Computed values

| Crystal | Symmetry | System | Method | Result |
|---|---|---|---|---|
| Al1 Hf1 Ir2 | #225 | on the lattice of MgHfIr2 | SOGGA11 | density of states within about 0.2 eV of the Fermi level 0.898 states/eV per atom; mean Fermi velocity 3.201 10⁵ m/s; Drude plasma energy (mean over directions) 4.820 eV; resistivity times mean free path, ρλ (mean over directions) 8.394 10⁻¹⁶ Ω m² |
| S1 Se4 Zn5 | #160 | - | Stillinger-Weber (force field) | volume 22.2 Å³/atom |
| Cs1 K1 Te1 | #131 | - | HSE06 | volume 53.8 Å³/atom |
| Cd1 Mg1 Sc2 | #225 | - | PBEsol | volume 21.7 Å³/atom |